Calculated properties

r²SCAN gives Sn₄Ag₃PtSr₂ (P4̄m2) an energy of formation of -0.5 eV per atom.

r2SCAN+U predicts that Cu₂V₃SbP₆O₂₄ (P1) has a net spin moment (with spin-orbit coupling) of 4.00 μB per formula unit.

r2SCAN+U+rVV10 predicts that kremersite ((NH₄)₂FeCl₅·H₂O) has an electron density of states mass of 25 m_e, an effective density of conduction states at 300 K of 3.2e+21 per cm³, a distance to the next conduction band of its spin of 0.00 eV, a hole mass of 2.2 m_e, a hole density of states mass of 7.6 m_e and an effective density of valence states at 300 K of 5.2e+20 per cm³.

r²SCAN predicts that Ga₄Ir₂RhBa (R3̄m) has an electrons per atom (filled shells, Ga 4s) of 1.1, a band centre from the Fermi level (filled shells, Ga 4s) of -6.90 eV, an electrons per atom (filled shells, Ga 4p) of 2.2 and a band centre from the Fermi level (filled shells, Ga 4p) of -3.70 eV.

r²SCAN gives KCu2(SeO4)2(OH)2 (C2/m) a mean electron mass of 2.40 electron masses.

r2SCAN+rVV10 gives C₁₆H₁₄N₂O₄Zn (P1̄) a calculated band gap of 3.1 eV.

r²SCAN predicts that Ca2RhIr3P4 (P-4m2) has a nearest neighbours (Ir–P) of 2.34 Å, a nearest neighbours (Rh–P) of 2.44 Å and a nearest neighbours (Ca–P) of 3.08 Å.

r²SCAN predicts that Hf2TiNiCu2Al3 (Amm2) has an elastic constant (C44) of 74.1 GPa, an elastic constant (C55) of 114 GPa and an elastic constant (C66) of 125 GPa.

r²SCAN gives MgTl₂F₄ (I4/mmm) a mean Bader charge (Tl) of 0.86 e, a mean Bader charge (Mg) of 1.79 e and a mean Bader charge (F) of -0.88 e.

r2SCAN+rVV10 predicts that AuRb₂As (Cmcm) has an elastic constant (C44) of 17.8 GPa, an elastic constant (C55) of 5.6 GPa and an elastic constant (C66) of 4.4 GPa.

r²SCAN gives PdFeTi₂Sb₂ (I4̄2d) a shear modulus of 61.6 GPa, a Young's modulus of 155 GPa, a Poisson ratio of 0.26, a density of 7.57 g/cm³, a hydrostatic bulk modulus of 106 GPa and a universal anisotropy index of 0.02.

HSE predicts that SnHfRa₂O₆ (Fm3̄m) has a calculated band gap of 5.4 eV.